Within r2SCAN+rVV10, Ga1 In1 N2 (space group #122) is found to have a magnetic moment per atom of 0.00 μ_B/atom.
Cu2FeO4 (space group Imma) was studied in r2SCAN+U+rVV10, where its magnetic moment per atom equals 0.00 μ_B/atom.
Nb2 O7 Sr2 (space group #36) was studied in r2SCAN meta-GGA, where its magnetic moment per atom equals 0.00 μ_B/atom.
Within r2SCAN+U, Ag2 Fe1 K1 O8 V2 (space group #147) is found to have a magnetic moment per atom of 0.00 μ_B/atom.
Within r2SCAN meta-GGA, B3 La1 O6 (space group #15) is found to have a magnetic moment per atom of 0.00 μ_B/atom.
In3AlF6 (space group Immm) was studied in r2SCAN meta-GGA, where its magnetic moment per atom equals 0.00 μ_B/atom.
Within r2SCAN+rVV10, Nb5 Se8 (space group #12) is found to have a magnetic moment per atom of 0.00 μ_B/atom.
Within r2SCAN meta-GGA, Ca1 Fe1 Ge2 Mn1 (space group #119) is found to have a magnetic moment per atom of 0.00 μ_B/atom.